Computed values

Formula & Symmetry & Case & Theory & Remark & Formation energy [eV] \\
\hline
SrCo2Al9 & P6/mmm & neutral Sr vacancy, Sr-rich & r²SCAN & - & 2.71 \\
orthorhombic Ba$_{4}$Ag$_{4}$Si$_{2}$Te$_{9}$ & Pbam & $\mathrm{V_{Ba}}$[0], barium chemical potential at its upper limit & r2SCAN+rVV10 & - & 5.08 \\
Sr2Ta2O7 & Cmcm & neutral Sr vacancy, site 4c at 0 0.55 0.25, Sr-rich & r²SCAN & - & 9.76 \\
La6MnGe2S14 & P3 & neutral Ge vacancy, site 1b at 1/3 2/3 0.58, Ge-rich & r²SCAN & - & 3.66 \\
monoclinic Cr$_{3}$(PO$_{4}$)$_{2}$ (chromous phosphate) & P2$_{1}$/c & $\mathrm{V_{Cr}}$[0], 2a site (0, 0, 0), Cr-rich conditions & r2SCAN+U & - & 1.72 \\
monoclinic LaV$_{3}$O$_{9}$ & P2$_{1}$/m & $\mathrm{v_{O}}$[0], Wyckoff position 4f at (0.28, 0.11, 0.78), in the O-rich limit & r²SCAN & - & 3.22 \\
Ti3SnO8 & Immm & neutral O vacancy, site 4j at 0.5 0 0.31, O-rich & r²SCAN & - & 3.94 \\
cubic Mn$_{3}$Fe$_{8}$Si$_{5}$ & Pm$\bar{3}$m & $\mathrm{V_{Mn}}$[0], manganese chemical potential at its upper limit & r²SCAN & ends as Fe on Mn's site beside a vacancy of Fe & 1.35 \\